First-principles data

Compound  Space group  System  Functional  Remark  Result
trigonal Pd8YCaB2  P-31m  neutral V_{Pd} defect (12-fold site), 36-atom supercell, referenced to the pure elements  DFT (PBEsol)  -  formation enthalpy 1.73 eV
tetragonal Cd2Na2AsP  P-4m2  -  DFT (PBEsol)  -  volume 22.0 Å³ per atom
monoclinic Ga3Rh2Sr2  C2/m  Ir_{Rh} defect, substituted fraction x = 1/8  r2SCAN meta-GGA  doubtful: the cells may differ in a second way, such as a distortion that only some of them made, so their differences needn't come from the stated change  substitution energy E_sub 0.11 eV
orthorhombic Cd3ZnBe4S2Te6  Fmm2  -  MACE-MPA-0 (machine-learned potential)  -  G_VRH 20.43 GPa; VRH-averaged elastic modulus E 54.19 GPa; frequency of the highest optical mode at Γ in the computed cell 507.8 1/cm; energy of mixing ΔE_mix (reference states: Be2Cd2STe3 and Be2Zn2STe3, both in space group Pmm2) 2.909 meV/atom; VRH Poisson's ratio 0.326; longitudinal acoustic velocity (polycrystalline average) 3.951 km/s